* (010)-oriented ZrPt4Pd surface (space group Cmcm), 11.9-Å-thick slab: EAM (force field) E_surf 1.76 J m⁻²
* (110)-oriented RbAg3Te2 surface (space group C2/m), 4.3-Å-thick slab: HISS+SOC (remark: doubtful: it includes the strain energy of another functional's geometry) E_surf 0.25 J m⁻²
* (100)-oriented ZrNb2N surface (space group P4/nmm), 8.2-Å-thick slab: DFT (r2SCAN) E_surf 2.42 J m⁻²
* (11-20)-oriented SrMgZn2Si2 surface (space group P-3m1), 4.2-Å-thick slab: WC (remark: doubtful: it includes the strain energy of another functional's geometry) E_surf 0.95 J m⁻²
* (001)-oriented LaPd2Au surface (space group Pmma), 20.5-Å-thick slab: hybrid DFT (HSE06) (remark: doubtful: it includes the strain energy of another functional's geometry) E_surf 0.98 J m⁻²
* BaCaF2 (space group R-3m), (10-10) surface, 7.5 Å film: r2SCAN+SOC E_surf 0.54 J m⁻²
* Al3As2Sb (space group Pmn21), (100) surface, 12.4 Å film: rVV10 (remark: doubtful: it includes the strain energy of another functional's geometry) E_surf 0.76 J m⁻²
* (100)-oriented BaGeO3 surface (space group P2_12_12_1), 4.6-Å-thick slab: rigid-ion Morse (force field) E_surf 0.89 J m⁻²
* BaPt4Si4 (space group I4/m), (001) surface, 4.6 Å film: optB88-vdW (remark: doubtful: it includes the strain energy of another functional's geometry) E_surf 1.07 J m⁻²
* IrRh3 (space group Pmmm), (110) surface, 6.6 Å film: hybrid DFT (HSE06) (remark: doubtful: it includes the strain energy of another functional's geometry) E_surf 2.33 J m⁻²
* (110)-oriented TaW2Mo8 surface (space group C2/m), 8.3-Å-thick slab: EAM (force field) E_surf 2.68 J m⁻²
* (010)-oriented LaCuO3 surface (space group Ama2), 19.0-Å-thick slab: vdW-DF3-opt1 (remark: doubtful: it includes the strain energy of another functional's geometry) E_surf 1.16 J m⁻²
* (10-11)-oriented SrAs2O6 surface (space group P6_3/mcm), 7.9-Å-thick slab: hybrid DFT (HSE06) E_surf 0.71 J m⁻²
* (100)-oriented Zr4TaC4 surface (space group I4/m), 7.3-Å-thick slab: DFT-PBEsol E_surf 2.47 J m⁻²
* (010)-oriented TiNb2Mo3 surface (space group Cmm2), 9.0-Å-thick slab: PET-MAD-S 1.6 (machine-learned potential) E_surf 2.51 J m⁻²
* (10-10)-oriented PdNiGe surface (space group P-62m), 10.8-Å-thick slab: HSE12s (remark: doubtful: it includes the strain energy of another functional's geometry) E_surf 1.61 J m⁻²
* ZrGe (space group Pnma), (001) surface, 8.1 Å film: DFT (LDA) (remark: doubtful: it includes the strain energy of another functional's geometry) E_surf 1.62 J m⁻²
* (110)-oriented MnAgAl2 surface (space group P4/mmm), 9.8-Å-thick slab: PET-OMat-S (machine-learned potential) E_surf 1.36 J m⁻²
* WMo3 (space group Fm-3m), (110) surface, 4.4 Å film: EAM (force field) E_surf 2.28 J m⁻²
* (110)-oriented La2PdAl2 surface (space group C2/m), 8.4-Å-thick slab: HISS (remark: doubtful: it includes the strain energy of another functional's geometry) E_surf 1.09 J m⁻²
* (110)-oriented wolframite-type ScNbO4 surface, 7.3-Å-thick slab: MACE-MPA-0+D3(BJ) (machine-learned potential) E_surf 1.53 J m⁻²
* (11-20)-oriented Zr4InSiC2 surface (space group P-6m2), 8.3-Å-thick slab: PET-OMat-S (machine-learned potential) E_surf 1.68 J m⁻²
* (100)-oriented Nb2In5 surface (space group P4/mbm), 5.0-Å-thick slab: HSE12s+SOC (remark: doubtful: it includes the strain energy of another functional's geometry) E_surf 1.23 J m⁻²
* (100)-oriented YWN3 surface (space group Ama2), 7.5-Å-thick slab: hybrid DFT (HSE06) E_surf 1.37 J m⁻²